Q: What does hybrid DFT (HSE06) give for the (101) surface plane of Sr₆Sb₃O₂ (space group I4/mmm, #139) (14.6 Å slab)?
A: The E_vac − EF is 3.21 eV.

Task: estimate the DFT (r2SCAN) result for the (100) surface plane of BaTiRhP₂ (barium titanium rhodium phosphide) (space group I4̄m2, #119) (3.9 Å slab).
Answer: E_vac − EF 3.67 eV

Task: estimate the rVV10 result for an atomically thin sheet of GeBiGaTe₄ (space group C2/m, #12) (1-layer-thick film).
Answer: E_vac − EF 5.16 eV

Q: What does DFT (r2SCAN) give for the (100) surface of Y2Cu2O5 (space group C2/m) (11.5 Å film)?
A: The E_vac − EF is 4.86 eV.